First-principles data

the reaction Mo(PhMe)2* + O* → Mo(cyclo[C(CH2)CHCHCHCHCH])(PhMe)* + OH* on Mo(110) was studied in harmonic transition-state theory on RPBE//rev-vdW-DF2 (remark: an adsorbate's ring lies on the surface, and has nearly left its metal), where its base-10 logarithm of the per-site reverse rate constant in s⁻¹ at 300 °C and unit coverages equals -6.5.